First-principles data

- α-cristobalite SiO2(101) at a single-silanol coverage of 4.9 groups/nm², etch step (*O)3Si(NH2) + HF(g) → (*O)3SiF + NH3(g) (HF replacing NH2), cell area 1.63 nm²: transition-state theory on r2SCAN+rVV10 (remark: this method missed its lab check on barriers) log10 of the rate of crossing the barrier in s⁻¹ (from the gas at 1 Torr, per free site, 250 °C) 0.1, log10 of the rate of crossing the barrier in s⁻¹ (from the gas at 1 Torr, per free site, 600 °C) 0.9, log10 of the rate constant of crossing the barrier in s⁻¹ (from the adsorbed state, 25 °C) -5.2, log10 of the rate constant of crossing the barrier in s⁻¹ (from the adsorbed state, 250 °C) 2.5, log10 of the rate constant of crossing the barrier in s⁻¹ (from the adsorbed state, 600 °C) 6.6
- Cl-terminated Si(111), reaction SiH4(g) + Cl* → H* + SiH3Cl(g) (exchange with a surface group; the two bonds swap partners) at a surface Si atom, 1.15 nm² supercell: transition-state theory on HSE06-D3(BJ)//r2SCAN+rVV10 with a ωB97M-V cluster correction (remark: not checked against measurements) log10 of the rate of crossing the barrier in s⁻¹ (from the gas at 1 Torr, per free site, 400 °C) -13.7, log10 of the rate of crossing the barrier in s⁻¹ (from the gas at 1 Torr, per free site, 600 °C) -10.0, log10 of the rate of crossing the barrier in s⁻¹ (from the gas at 1 Torr, per free site, 800 °C) -7.6, log10 of the rate of crossing the barrier in s⁻¹ (from the gas at 1 Torr, per free site, 1000 °C) -5.9